{"formula": "potassium zinc phosphide KZnP", "sg": "P63/mmc", "case": "(0001) facet", "xc": "r2SCAN", "surface energy [J/m2]": 0.5}
{"formula": "intermetallic RbSc3Ru2Sn(001) slab", "sg": "I4/mmm", "xc": "r2SCAN", "surface energy [J/m2]": 0.1}
{"formula": "calcium hafnium nitride CaHf2N3", "sg": "Fddd", "case": "(103) facet", "xc": "r2SCAN", "surface energy [J/m2]": 1.3}
{"formula": "LSO(20-1) slab", "sg": "P21/c", "xc": "r2SCAN", "surface energy [J/m2]": 1.0}
{"formula": "NiCuBi2", "sg": "P-3m1", "case": "(10-11) surface, no spin", "xc": "r2SCAN", "surface energy [J/m2]": 0.8}
{"formula": "Nb5Si2S4", "sg": "I4/mcm", "case": "(001) surface", "xc": "r2SCAN", "surface energy [J/m2]": 0.0}
{"formula": "high-pressure orthorhombic tungsten dioxide(110) slab", "xc": "r2SCAN+U", "surface energy [J/m2]": 1.7}
{"formula": "DyBO3", "sg": "C2/c", "case": "(010) surface", "xc": "r2SCAN", "surface energy [J/m2]": 0.9}
{"formula": "lanthanum scandium titanium oxide La5Sc3Ti3O18", "sg": "P-1", "case": "(110) facet", "xc": "r2SCAN", "surface energy [J/m2]": 1.3}
{"formula": "C1 Ge3 Nb3 V2(11-22) slab", "sg": "P63/mcm", "xc": "r2SCAN+rVV10", "surface energy [J/m2]": 2.3}
{"formula": "Al2 Ge2 Sr1 Te3 Y2(0001) slab", "sg": "R3m", "xc": "r2SCAN+rVV10", "surface energy [J/m2]": 0.1}
{"formula": "cadmium chloride(10-13) slab", "sg": "P-3m1", "xc": "r2SCAN+rVV10", "surface energy [J/m2]": 0.3}